Simulation summary

A neutral Ir_Sc center (next to 4 Ir, 4 Pd and 6 Sc) in Sc4IrPd3 (space group P4/mmm) (32-atom cell, chemical potentials of the pure elements) was studied in DFT-HSE06 (remark: doubtful: it includes the strain energy of another functional's geometry), where its formation enthalpy equals 2.55 eV.